Compound  Case  Functional  Remark  Result
bare α-Al2O3(0001)  C atom (bonded to O and Co; C-O 1.14 Å, C-Co 1.78 Å; one of 3 alike) of intact adsorbed dicobalt hexacarbonyl tert-butylacetylene, coverage 0.73 per nm²  PBEsol ΔSCF on r2SCAN+rVV10 geometries  its lab check passed, but had no case like this; a bond of the surface opens; less sure, as electrons probably drifted into a level that the hole pulls down  E_B(C 1s) (adsorbate-free surface E_vac = 0, calibrated to one experimental line) 293.12 eV
clean Ru(0001)  C atom (bonded to 3 H and C, and to Ru of the surface) of intact adsorbed Ru(acac)3, coverage 0.63 per nm²  RPBE ΔSCF on r2SCAN+rVV10 geometries  its lab check passed, but had no case like this; partly dissociated, with a bond stretched by over 18%  C 1s binding energy (referenced to the Fermi level, calibrated to one measured line) 284.90 eV
hydroxylated wurtzite ZnO(10-10) bearing terminal OH, bridging OH and H2O at 3.0, 3.0 and 3.0 per nm² respectively  C atom (in C6H18N3Sn; bonded to 3 H and N; one of 6 alike) of the adsorbed product of the step O-H* + Sn(NMe2)4 → O-Sn(NMe2)3* + HNMe2, coverage 0.75 per nm²  PBEsol ΔSCF on r2SCAN+rVV10 geometries  its lab check passed, but had no case like this; the product may have lower forms  E_B(C 1s) (adsorbate-free surface E_vac = 0, calibrated to one experimental line) 290.13 eV
clean Co(0001)  C atom (in C2H5; bonded to 3 H and C) of the adsorbed product of the step ZnEt* → Zn* + Et* (earlier: ZnEt2 dissociates at its bond to Et), coverage 1.19 per nm²  r2SCAN ΔSCF on r2SCAN+rVV10 geometries  its lab check passed, but had no case like this; the product may have lower forms  C 1s binding energy (referenced to the Fermi level, calibrated to one measured line) 284.62 eV
hydroxylated (-111) face of monoclinic-phase HfO2 bearing 2.3 terminal and 2.3 bridging OH groups per square nanometer  C atom (in C9H23HfN3; bonded to 2 H, N and C; one of 2 alike) of the adsorbed product of the step O-Hf(NEtMe)3* + O → O-Hf(NEtMe)2(NMeCHMe)* + OH (earlier: Hf(NEtMe)4 binds at O-H and loses NEtMe as HNEtMe), coverage 0.76 per nm²  HSE06 ΔSCF on r2SCAN+rVV10 geometries  its lab check passed, but had no case like this; the product may have lower forms  E_B(C 1s) (adsorbate-free surface E_vac = 0, calibrated to one experimental line) 290.42 eV
α-cristobalite-type SiO2(101) with a surface NH2 concentration of 4.9 × 10¹⁸ m⁻²  C atom (in C4H10AlO; bonded to H, O and 2 C) of the adsorbed product of the step N-H* + AlMe2(OiPr) → N-AlMe(OiPr)* + CH4, coverage 0.61 per nm²  PBEsol ΔSCF on r2SCAN+rVV10 geometries  its lab check passed, but had no case like this; one of several forms of this termination; the surface is metastable, as it has a lower form; the product may have lower forms  E_B(C 1s) (adsorbate-free surface E_vac = 0, calibrated to one experimental line) 290.43 eV
clean Mo(110)  C atom (bonded to 3 H and Hf, and to 3 Mo of the surface) of intact adsorbed Hf(MeCp)2Me(OMe), coverage 0.65 per nm²  PBEsol ΔSCF on r2SCAN+rVV10 geometries  its lab check passed, but had no case like this; partly dissociated, with a bond stretched by over 18%; at best metastable, as a reacted form is lower  C 1s binding energy (referenced to the Fermi level, calibrated to one measured line) 285.03 eV
clean TiN(100) slab  C atom (in C5H5Ni; bonded to H, 2 C and Ni; one of 5 alike) of reacted NiCp2 (split into C5H5Ni (on N) and C5H5 (on Ti)), coverage 0.86 per nm²  r2SCAN ΔSCF on r2SCAN+rVV10 geometries  its lab check passed, but had no case like this; other products may be lower  C 1s binding energy (referenced to the Fermi level, calibrated to one measured line) 284.89 eV